With PBEsol ΔSCF on r2SCAN+rVV10 geometries, we obtain for a surface Mo atom (bonded to 10 Mo, and to Si of the adsorbate; level with the adsorbate-free surface's top heavy atom; one of 4 alike) beside reacted SiBr4 (split into BrSi (on Mo) and 3 × Br (on Mo)) on bare (110)-oriented molybdenum surface (coverage 0.89 per nm²) (remark: its lab check passed, but had no case like this; other products may be lower) a core-level Mo 3d5/2 binding energy (from the Fermi level, calibrated to one measured line) of 227.56 eV and a core-level Mo 3d5/2 binding-energy shift (relative to the substrate's own line) of -0.34 eV.